Formula & Space group & Case & Theory & Remark & Substitutional energy [eV] \\
\hline
Ga2Al3N2P3 & P1 & Ge substituting for Al (site 2 of 3), 1 in 9 & SCAN+rVV10 & doubtful: it includes the strain energy of another functional's geometry & 2.4 \\
Hg8STe7 & Fmm2 & Al substituting for Hg (site 2 of 4), 1 in 16 & DFT-r2SCAN & doubtful & -0.5 \\
TaW & P4/nmm & Nb_Ta defect, 1 out of 16 & r2SCAN+SOC & doubtful: it includes the strain energy of another functional's geometry & 0.1 \\
scheelite-type ZrSiO4 & - & In_Si defect, 1 out of 10 & DFT-PBEsol & - & 6.5 \\
A15 Mo3Al & Pm-3n & Cr_Mo defect, 1 out of 24 & DFT-HSE06 & - & 1.6 \\
Hf3TiSe8 & P-3m1 & Br substituting for Se (site 3 of 4), 1 in 24 & OFR2 & doubtful: it includes the strain energy of another functional's geometry & -0.6 \\
γ-GaSe & R3m & Na substituting for Ga (site 1 of 2), 1 in 14 & rVV10 & - & 0.3 \\
LaYRu2Si2 & P4mm & Gd_Y defect, 1 out of 4 & PET-OMat-S (machine-learned potential) & - & 0.1 \\
L10 AuCu & - & Cr_Cu defect, 1 out of 16 & MACE-MPA-0 (machine-learned potential) & - & 0.6 \\
monoclinic InTaO4 & - & Zn_In defect, 1 out of 4 & r2SCAN+rVV10 & - & 3.1 \\
Nb5Si3 & P63/mcm & In_Si defect, 1 out of 12 & DFT-HSE06 & doubtful: it includes the strain energy of another functional's geometry & 2.3 \\
super-Cmcm InSb & - & P_Sb defect (6-fold site), 1 out of 12 & r2SCAN-L & doubtful: it includes the strain energy of another functional's geometry & 0.2 \\
Mo3S4 & R-3 & Br substituting for S (3-fold site), 1 in 16 & optB86b-vdW & doubtful: it includes the strain energy of another functional's geometry & -0.2 \\
V3Ni & Pm-3n & Bi substituting for V, 1 in 24 & N12 & doubtful: it includes the strain energy of another functional's geometry & 1.3 \\
Y6PdIn2 & P-62m & Zr substituting for Y (14-fold site), 1 in 18 & rev-vdW-DF2 & doubtful: it includes the strain energy of another functional's geometry & 0.4 \\
WTiC2 & P31m & Nb_Ti defect (3-fold site), 1 out of 9 & DFT-r2SCAN & - & -0.1 \\
C11b Cr2Al & - & Si_Cr defect, 1 out of 18 & DFT-PBEsol & - & 0.2 \\
La2Zn3AlGe4 & C222 & Ni_Ge defect (site 1 of 3), 1 out of 12 & r2SCAN+rVV10 & - & -0.7 \\
ScAs3S6 & P21/m & P_S defect (site 2 of 6), 1 out of 24 & r2SCAN+D3(BJ) & - & 1.4 \\
ordered Mg1.5Zn1.5La & R3m & Al_Zn defect (site 1 of 3), 1 out of 12 & DFT-HSE06 & - & 0.1 \\
Ba2HfSe4 & P21/m & Ta_Hf defect, 1 out of 4 & DFT-r2SCAN & - & 2.4 \\
Cu3PS4 & Pmn21 & Al substituting for P, 1 in 4 & DFT-r2SCAN & - & -1.8 \\
TiVPt6 & P4/mmm & Cu substituting for Pt (next to 8 Pt and 4 V), 1 in 24 & MACE-MPA-0 (machine-learned potential) & - & 0.7 \\
delta′-NbN & P63/mmc & Cd substituting for Nb, 1 in 18 & DFT-HSE06 & doubtful: it includes the strain energy of another functional's geometry & 5.3 \\